Relaxed structures from a DFT study of S on Te's site at the Te core of the 30° Shockley partial in ZnTe (F-43m)

They can include metastable forms and reference structures, such as a clean host or a free molecule. Learned potentials proposed many of the starting structures, and made any amorphous part.

The defect in the dipole's cell (STe287Zn288, charge +3), relaxed in r2SCAN:
576
Lattice="23.1802 -21.2111 1.0321 21.8721 21.2111 -1.1864 0 0 17.2967" pbc="T T T"
Zn 14.394 10.989 -0.459
Zn 29.392 11.084 -0.516
Te 29.407 13.72 -0.471
Te 16.902 6.55 -0.4
Zn 19.403 7.454 -0.354
Zn 26.921 7.531 -0.407
Te 19.406 10.11 -0.383
Te 26.911 10.171 -0.424
Zn 21.903 11.011 -0.375
Te 14.426 13.655 -0.446
Zn 16.939 14.529 -0.364
Zn 24.43 14.568 -0.377
Zn 24.504 3.977 -0.263
Te 24.444 6.62 -0.347
Te 21.935 13.664 -0.348
Te 24.5 17.218 -0.298
Zn 19.519 18.087 -0.258
Te 27.242 -0.448 -0.053
Zn 22.199 0.436 -0.057
Zn 29.676 0.51 -0.071
Te 19.716 -0.454 -0.016
Zn 14.486 0.324 0.044
Te 24.945 -3.972 0.127
Zn 19.888 -3.094 0.139
Te 17.402 -3.97 0.232
Zn 27.439 -3.098 0.151
Zn 17.483 -6.61 0.295
Te 32.592 -3.913 0.277
Te 14.985 -7.469 0.428
Zn 32.574 -6.606 0.365
Zn 12.467 -2.905 0.495
Zn 10.03 -6.611 0.611
Te 10.045 -3.975 0.699
Te 40.183 -4.023 0.748
Zn 35.133 -3.141 0.652
S 12.512 -0.634 0.685
Zn 5.126 -3.082 0.83
Te 42.842 -0.465 0.911
Zn 10.469 0.369 0.857
Te 35.37 -0.451 0.954
Te 5.303 -0.431 0.955
Zn 40.374 0.447 0.966
Zn 2.815 0.463 1.032
Te 40.557 3.091 1.182
Zn 5.506 3.994 1.238
Te 10.586 3.016 1.321
Zn 35.691 4.099 1.336
Te 35.673 6.711 1.413
Zn 8.088 7.507 1.413
Zn 33.176 0.733 1.548
Te 33.181 3.293 1.6
Zn 13.108 3.868 1.64
Te 13.126 6.537 1.644
Zn 30.65 7.589 1.616
Te 30.648 10.213 1.631
Te 28.187 6.655 1.749
Zn 15.635 7.431 1.745
Te 15.646 10.095 1.713
Zn 25.651 11.042 1.744
Zn 28.162 14.593 1.706
Zn 28.224 4.022 1.824
Te 20.683 6.594 1.818
Zn 23.174 7.492 1.811
Te 23.162 10.139 1.786
Zn 18.149 10.987 1.774
Te 18.184 13.646 1.797
Te 25.672 13.689 1.777
Zn 20.686 14.542 1.817
Te 18.248 3.048 1.87
Te 25.776 3.09 1.905
Zn 20.742 3.947 1.902
Te 20.753 17.196 1.894
Zn 23.256 18.107 1.871
Te 23.503 -0.453 2.103
Te 30.973 -0.437 2.117
Zn 18.427 0.41 2.137
Zn 25.969 0.452 2.085
Te 15.946 -0.478 2.234
Te 26.166 -18.099 2.263
Zn 21.186 -17.212 2.307
Te 21.179 -3.981 2.294
Te 28.74 -3.96 2.337
Zn 23.665 -3.097 2.272
Te 21.251 -14.568 2.393
Te 28.75 -14.565 2.372
Zn 23.751 -13.675 2.361
Te 23.777 -11.026 2.397
Zn 18.787 -10.147 2.448
Zn 26.279 -10.146 2.401
Te 18.757 -7.508 2.435
Te 26.274 -7.491 2.379
Zn 21.248 -6.626 2.378
Zn 28.779 -6.626 2.421
Zn 16.16 -3.101 2.415
Zn 31.251 -3.115 2.387
Zn 16.306 -13.654 2.485
Te 16.291 -11.025 2.526
Te 31.298 -11.042 2.473
Zn 33.81 -10.182 2.591
Te 33.831 -7.504 2.552
Zn 13.74 -6.597 2.618
Te 13.676 -3.957 2.646
Zn 11.276 -10.14 2.698
Zn 36.353 -6.673 2.742
Te 11.262 -7.509 2.755
Te 36.407 -4 2.817
Zn 8.837 -3.086 2.893
Zn 38.943 -3.133 2.913
Te 6.34 -3.975 2.982
Te 9.06 -0.44 3.021
Te 39.105 -0.469 3.111
Zn 6.568 0.462 3.129
Zn 36.673 0.503 3.139
Zn 44.101 0.452 3.079
Te 1.526 -0.447 3.168
Te 6.754 3.106 3.403
Zn 39.356 4.009 3.358
Te 36.85 3.125 3.47
Zn 9.295 3.947 3.458
Te 9.339 6.605 3.582
Zn 34.423 7.573 3.599
Te 11.881 10.121 3.741
Zn 31.885 4.129 3.782
Te 31.918 6.734 3.762
Zn 11.86 7.449 3.776
Zn 29.384 11.06 3.809
Te 14.432 2.974 3.901
Te 16.907 6.556 3.927
Zn 26.921 7.524 3.916
Te 19.406 10.111 3.941
Te 26.902 10.162 3.899
Zn 14.392 10.988 3.863
Zn 21.902 11.01 3.949
Te 14.424 13.654 3.877
Te 29.385 13.693 3.857
Zn 24.422 14.565 3.946
Te 29.486 3.126 3.991
Zn 16.948 3.899 4.004
Te 24.444 6.619 3.974
Zn 19.409 7.457 3.971
Te 21.929 13.662 3.975
Zn 16.937 14.528 3.958
Te 24.478 17.215 4.024
Te 22.04 3.076 4.075
Zn 24.512 3.979 4.057
Zn 19.516 18.089 4.063
Zn 22.254 0.439 4.249
Te 19.789 -0.467 4.267
Te 27.241 -0.448 4.269
Zn 29.675 0.507 4.253
Zn 24.916 -17.205 4.428
Te 24.945 -3.971 4.449
Te 22.41 -18.111 4.459
Te 24.992 -14.558 4.518
Zn 27.5 -13.673 4.53
Te 22.507 -7.501 4.542
Zn 25.004 -6.624 4.533
Te 17.462 -4.015 4.535
Zn 19.934 -3.107 4.456
Zn 27.439 -3.099 4.474
Zn 14.829 0.402 4.473
Te 17.52 -14.566 4.633
Zn 20.019 -13.677 4.564
Te 20.028 -11.034 4.603
Te 27.535 -11.018 4.567
Zn 22.525 -10.149 4.56
Zn 30.046 -10.149 4.625
Te 30.06 -7.48 4.599
Zn 17.512 -6.654 4.61
Te 32.591 -3.911 4.602
Zn 15.043 -10.183 4.704
Te 15.029 -7.556 4.713
Zn 32.572 -6.604 4.69
Te 12.534 -11.015 4.837
Zn 10.009 -6.675 4.941
Zn 12.501 -3.266 4.917
Te 10 -4.042 5.042
Zn 35.133 -3.141 4.976
Te 40.18 -4.023 5.071
Zn 5.097 -3.082 5.153
Te 42.841 -0.463 5.229
Te 35.373 -0.452 5.279
Te 5.235 -0.428 5.255
Zn 40.373 0.449 5.288
Zn 2.761 0.47 5.339
Zn 10.057 0.481 5.295
Te 40.553 3.093 5.507
Te 12.457 -0.643 5.592
Zn 5.489 4.006 5.562
Te 10.541 3.071 5.66
Zn 35.691 4.094 5.661
Te 35.673 6.705 5.739
Zn 8.085 7.5 5.739
Zn 33.176 0.73 5.863
Te 33.181 3.289 5.925
Zn 30.648 7.576 5.942
Zn 13.122 3.863 5.988
Te 13.118 6.533 5.967
Te 15.643 10.096 6.036
Te 30.643 10.198 5.956
Zn 28.145 14.574 6.032
Zn 28.225 4.018 6.148
Te 20.695 6.605 6.142
Te 28.185 6.65 6.074
Zn 15.631 7.432 6.07
Zn 23.184 7.497 6.135
Te 23.162 10.141 6.11
Zn 18.147 10.987 6.098
Zn 25.65 11.037 6.069
Te 18.18 13.646 6.121
Te 25.658 13.681 6.101
Zn 20.682 14.542 6.141
Te 18.29 3.061 6.19
Te 25.778 3.089 6.23
Zn 20.777 3.963 6.223
Te 20.744 17.196 6.219
Zn 23.243 18.11 6.196
Te 23.511 -0.45 6.436
Te 30.972 -0.436 6.443
Zn 18.637 0.444 6.442
Zn 25.975 0.452 6.414
Te 16.206 -0.519 6.54
Te 26.15 -18.095 6.587
Zn 21.182 -17.21 6.63
Te 21.194 -3.983 6.626
Zn 23.677 -3.095 6.6
Te 21.247 -14.566 6.718
Te 28.743 -14.558 6.694
Zn 23.748 -13.673 6.685
Te 23.773 -11.024 6.723
Zn 26.276 -10.144 6.725
Te 26.271 -7.489 6.705
Zn 21.255 -6.629 6.706
Zn 28.776 -6.624 6.746
Te 28.737 -3.958 6.662
Zn 16.253 -3.17 6.718
Zn 31.249 -3.114 6.712
Zn 16.309 -13.666 6.814
Te 31.296 -11.046 6.797
Zn 18.789 -10.157 6.777
Te 18.766 -7.517 6.77
Te 16.294 -11.039 6.861
Zn 33.808 -10.183 6.916
Te 33.83 -7.505 6.876
Zn 13.797 -6.814 6.921
Te 13.831 -4.199 6.943
Zn 11.273 -10.172 7.023
Te 11.268 -7.546 7.078
Zn 36.353 -6.673 7.066
Te 36.407 -4.001 7.141
Zn 8.782 -3.122 7.22
Zn 38.943 -3.133 7.238
Te 6.296 -3.996 7.304
Te 8.784 -0.462 7.38
Te 39.108 -0.469 7.437
Zn 44.087 0.452 7.405
Te 1.51 -0.444 7.495
Zn 6.355 0.502 7.475
Zn 36.675 0.503 7.465
Te 6.721 3.122 7.736
Zn 39.356 4.011 7.688
Te 36.851 3.125 7.798
Zn 9.278 3.956 7.821
Te 9.33 6.609 7.919
Zn 34.423 7.566 7.926
Zn 31.885 4.125 8.108
Te 31.918 6.73 8.089
Zn 11.858 7.445 8.105
Te 11.88 10.118 8.065
Zn 29.388 11.064 8.132
Te 14.497 3.013 8.207
Te 16.923 6.581 8.247
Zn 26.926 7.527 8.241
Te 26.906 10.165 8.224
Zn 14.391 10.988 8.188
Te 14.424 13.654 8.202
Te 29.394 13.698 8.175
Te 29.485 3.125 8.318
Zn 17 3.935 8.325
Te 24.45 6.623 8.3
Zn 19.424 7.472 8.295
Te 19.41 10.122 8.265
Zn 21.906 11.014 8.274
Te 21.925 13.664 8.301
Zn 16.937 14.529 8.284
Zn 24.417 14.563 8.273
Te 22.05 3.081 8.404
Zn 24.521 3.983 8.384
Te 24.463 17.211 8.351
Zn 19.515 18.089 8.392
Te 12.528 -0.662 8.493
Te 19.823 -0.461 8.636
Te 27.239 -0.447 8.602
Zn 14.962 0.433 8.642
Zn 22.282 0.446 8.598
Zn 29.674 0.506 8.581
Te 22.401 -18.11 8.783
Zn 24.906 -17.201 8.754
Te 24.988 -14.554 8.843
Te 24.945 -3.969 8.781
Zn 19.955 -3.104 8.79
Zn 27.439 -3.097 8.802
Zn 20.018 -13.676 8.894
Zn 27.496 -13.67 8.857
Te 20.026 -11.033 8.937
Te 27.533 -11.016 8.891
Zn 22.523 -10.148 8.889
Zn 30.046 -10.149 8.949
Te 22.506 -7.499 8.875
Te 30.059 -7.48 8.923
Zn 17.521 -6.657 8.944
Zn 25.003 -6.622 8.861
Te 17.486 -4.015 8.887
Te 32.59 -3.911 8.926
Te 17.519 -14.564 8.968
Zn 32.572 -6.604 9.014
Zn 12.542 -3.302 9.049
Zn 15.054 -10.21 9.054
Te 15.05 -7.588 9.084
Te 12.538 -11.023 9.167
Zn 10.019 -6.661 9.258
Te 10.025 -4.023 9.337
Zn 35.133 -3.141 9.301
Te 40.18 -4.023 9.397
Zn 5.077 -3.09 9.482
Zn 10.117 0.451 9.492
Te 35.372 -0.451 9.604
Te 42.844 -0.463 9.563
Te 5.164 -0.437 9.62
Zn 40.376 0.447 9.617
Zn 2.707 0.476 9.689
Te 40.554 3.092 9.835
Zn 5.473 4.013 9.899
Te 10.595 3.025 9.966
Zn 35.692 4.097 9.989
Te 35.674 6.708 10.069
Zn 8.08 7.508 10.075
Zn 33.178 0.732 10.202
Te 33.182 3.292 10.253
Zn 13.17 3.849 10.32
Te 13.126 6.527 10.285
Zn 30.651 7.584 10.266
Te 30.648 10.207 10.28
Te 28.188 6.654 10.4
Zn 15.634 7.436 10.393
Te 15.644 10.1 10.36
Te 23.165 10.144 10.434
Zn 18.149 10.99 10.424
Zn 25.653 11.04 10.393
Te 18.181 13.648 10.447
Te 25.665 13.685 10.423
Zn 28.153 14.582 10.351
Te 18.287 3.068 10.518
Zn 20.774 3.963 10.549
Zn 28.225 4.021 10.475
Te 20.697 6.607 10.466
Zn 23.186 7.499 10.46
Zn 20.684 14.543 10.47
Te 20.746 17.196 10.547
Zn 23.246 18.109 10.531
Te 25.778 3.091 10.559
Te 16.085 -0.475 10.845
Te 23.509 -0.448 10.788
Te 30.972 -0.436 10.77
Zn 18.543 0.436 10.762
Zn 25.974 0.454 10.751
Te 26.135 -18.092 10.914
Zn 23.675 -3.093 10.934
Zn 21.182 -17.21 10.959
Te 21.248 -14.566 11.046
Te 28.738 -14.552 11.023
Zn 23.749 -13.673 11.014
Te 23.774 -11.024 11.05
Te 26.272 -7.489 11.031
Zn 21.251 -6.623 11.04
Te 21.19 -3.976 10.971
Te 28.738 -3.958 10.989
Zn 16.204 -3.122 11.02
Zn 31.25 -3.114 11.037
Te 31.296 -11.041 11.123
Zn 18.787 -10.148 11.111
Zn 26.277 -10.144 11.052
Te 18.761 -7.507 11.115
Zn 28.777 -6.624 11.071
Zn 16.309 -13.659 11.154
Te 16.294 -11.031 11.219
Zn 33.809 -10.183 11.24
Te 33.831 -7.505 11.2
Zn 13.781 -6.694 11.23
Te 13.76 -4.072 11.223
Zn 11.277 -10.152 11.344
Te 11.274 -7.524 11.396
Zn 36.353 -6.673 11.391
Te 36.407 -4.001 11.466
Zn 8.803 -3.087 11.527
Te 6.317 -3.988 11.614
Zn 38.944 -3.134 11.564
Te 8.874 -0.444 11.647
Zn 44.087 0.451 11.746
Te 39.109 -0.47 11.763
Zn 6.43 0.481 11.768
Zn 36.676 0.503 11.79
Te 1.509 -0.446 11.855
Te 6.739 3.112 12.045
Zn 39.357 4.011 12.016
Te 36.852 3.126 12.123
Zn 9.3 3.927 12.124
Te 9.339 6.592 12.231
Zn 34.425 7.586 12.251
Zn 31.886 4.135 12.433
Te 31.921 6.741 12.414
Zn 11.863 7.442 12.422
Te 11.882 10.116 12.387
Te 14.49 3.023 12.544
Te 26.907 10.166 12.548
Zn 14.392 10.988 12.514
Zn 29.388 11.07 12.455
Te 14.424 13.654 12.527
Te 29.394 13.703 12.496
Te 12.411 -0.597 12.626
Te 29.488 3.129 12.644
Zn 16.981 3.938 12.649
Te 16.924 6.587 12.571
Te 24.446 6.621 12.626
Zn 19.424 7.475 12.619
Zn 26.922 7.527 12.566
Te 19.413 10.125 12.59
Zn 21.91 11.018 12.599
Te 21.935 13.669 12.625
Zn 16.937 14.528 12.61
Zn 24.429 14.569 12.597
Te 22.036 3.079 12.733
Zn 24.51 3.979 12.711
Te 24.49 17.218 12.674
Zn 19.518 18.087 12.721
Te 27.242 -0.446 12.932
Zn 22.218 0.44 12.927
Zn 29.676 0.51 12.908
Te 19.739 -0.449 12.972
Zn 14.761 0.4 12.989
Te 22.403 -18.111 13.111
Zn 24.908 -17.203 13.088
Te 24.945 -3.97 13.111
Zn 19.911 -3.091 13.117
Zn 27.44 -3.097 13.129
Te 24.99 -14.556 13.171
Zn 20.02 -13.674 13.221
Zn 27.498 -13.671 13.189
Te 27.535 -11.017 13.218
Zn 22.525 -10.147 13.216
Te 22.507 -7.498 13.203
Te 30.061 -7.48 13.248
Zn 25.004 -6.622 13.187
Te 17.429 -3.975 13.21
Te 32.592 -3.911 13.25
Te 17.522 -14.564 13.299
Te 20.028 -11.03 13.265
Zn 30.047 -10.148 13.276
Zn 17.491 -6.618 13.272
Zn 32.573 -6.605 13.338
Zn 15.033 -10.129 13.386
Te 15.001 -7.493 13.421
Zn 12.489 -3.078 13.377
Te 12.534 -11 13.493
Zn 10.016 -6.643 13.572
Te 10.024 -4.015 13.646
Zn 35.133 -3.141 13.625
Te 40.181 -4.023 13.723
Zn 5.113 -3.082 13.803
Zn 10.327 0.418 13.823
Te 35.371 -0.451 13.927
Te 42.842 -0.466 13.896
Zn 40.374 0.445 13.944
Te 5.26 -0.431 13.953
Zn 2.782 0.467 14.021
Te 40.557 3.089 14.159
Zn 5.501 4 14.219
Te 10.584 3.044 14.293
Zn 35.693 4.104 14.311
Te 35.674 6.716 14.391
Zn 8.093 7.495 14.391
Zn 33.18 0.737 14.524
Te 33.183 3.296 14.575
Zn 13.131 3.868 14.629
Te 13.126 6.542 14.611
Zn 30.65 7.593 14.591
Te 30.649 10.219 14.605
Te 28.188 6.657 14.724
Zn 15.635 7.436 14.719
Te 15.647 10.101 14.686
Zn 18.151 10.99 14.749
Zn 25.654 11.044 14.718
Te 25.676 13.69 14.748
Zn 28.165 14.594 14.676
Te 18.259 3.063 14.845
Zn 28.222 4.023 14.799
Te 20.689 6.6 14.791
Zn 23.179 7.496 14.785
Te 23.165 10.143 14.759
Te 18.186 13.649 14.771
Zn 20.689 14.544 14.793
Te 25.773 3.091 14.883
Zn 20.75 3.953 14.878
Te 20.758 17.197 14.871
Zn 23.263 18.108 14.852
Te 23.487 -0.449 15.101
Te 30.977 -0.435 15.093
Zn 18.424 0.427 15.113
Zn 25.957 0.453 15.069
Te 26.159 -18.096 15.236
Te 15.937 -0.456 15.215
Zn 21.184 -17.212 15.285
Te 28.749 -14.562 15.346
Zn 23.752 -13.675 15.339
Te 21.169 -3.972 15.287
Te 28.742 -3.959 15.312
Zn 23.658 -3.094 15.255
Te 21.252 -14.569 15.369
Te 23.778 -11.026 15.373
Te 31.3 -11.05 15.445
Zn 18.782 -10.134 15.43
Zn 26.28 -10.145 15.377
Te 18.747 -7.492 15.429
Te 26.276 -7.491 15.354
Zn 21.241 -6.618 15.36
Zn 28.78 -6.624 15.395
Zn 16.145 -3.088 15.355
Zn 31.253 -3.114 15.361
Zn 16.304 -13.638 15.471
Te 16.284 -11.005 15.53
Te 33.831 -7.507 15.524
Zn 33.811 -10.186 15.563
Zn 13.733 -6.56 15.581
Te 13.661 -3.918 15.591
Zn 11.276 -10.128 15.671
Te 11.262 -7.496 15.724
Zn 36.353 -6.674 15.715
Te 36.406 -4.001 15.79
Zn 8.842 -3.085 15.844
Te 6.345 -3.976 15.943
Zn 38.942 -3.135 15.888
Te 9.065 -0.448 15.986
Te 39.104 -0.471 16.087
Zn 44.109 0.45 16.065
Zn 6.587 0.462 16.099
Zn 36.673 0.504 16.113
Te 1.536 -0.447 16.17
Zn 39.356 4.01 16.333
Te 6.766 3.107 16.371
Te 36.851 3.126 16.444
Zn 9.315 3.939 16.451
Te 9.345 6.6 16.562
Zn 34.425 7.589 16.573
Te 31.921 6.742 16.736
Zn 11.865 7.448 16.749
Te 11.883 10.121 16.714
Zn 31.886 4.136 16.755
Te 14.417 2.965 16.86
Te 29.488 3.13 16.965
Zn 16.924 3.886 16.974
Te 22.028 3.076 17.056
Te 22.414 -18.112 17.433
Zn 24.921 -17.208 17.407
Te 24.995 -14.56 17.493
Zn 20.02 -13.675 17.539
Zn 27.504 -13.676 17.509
Te 27.538 -11.021 17.541
Zn 22.526 -10.148 17.535
Te 22.508 -7.5 17.516
Zn 25.004 -6.624 17.507
Te 17.522 -14.564 17.608
Te 20.03 -11.032 17.577
Zn 30.049 -10.151 17.595
Te 30.062 -7.482 17.57
Zn 15.025 -10.11 17.697
Te 12.533 -10.996 17.813
